Simulation summary

We ran r2SCAN on ordered AgIn0.5Ga0.5O2 in P2/m and found that its density is 7.23 g/cm³, its energy above competing phases is 27 meV/atom and its cohesive energy is 4.08 eV/atom.
We ran r2SCAN on PtAsP in P2_13 and found that its density is 9.90 g/cm³, its energy above competing phases is 17 meV/atom and its cohesive energy is 4.65 eV/atom.
When zinc molybdate in P2/c is calculated with r2SCAN, the density is 5.72 g/cm³, the energy above competing phases is -26 meV/atom and the cohesive energy is 5.06 eV/atom. Experimentally, ZnMoO4 (P-1) has a density of 4.34 g/cm³.
When MoP2O7 in Pa-3 is calculated with r²SCAN+U, the density is 3.16 g/cm³.